compound & space group & method & result \\
\hline
RbHg2BSe4 & I222 & r²SCAN+rVV10 shifted to the HSE06 gap & refractive index for 589 nm light polarised parallel to the a-axis 3.34; RI at 589 nm (along b) 2.87; refractive index at 589 nm for light polarized along c 2.53 \\
CsNi(SCN)3 & P21/c & r2SCAN & number of 5p electrons per cesium atom in filled states 6.0; occupied Cs 5p band centre relative to the VBM -7.50 eV; number of 3d electrons per nickel atom in filled states 8.3; occupied Ni 3d band centre relative to the VBM -1.95 eV; number of 2p electrons per carbon atom in filled states 2.1; occupied C 2p band centre relative to the VBM -4.39 eV \\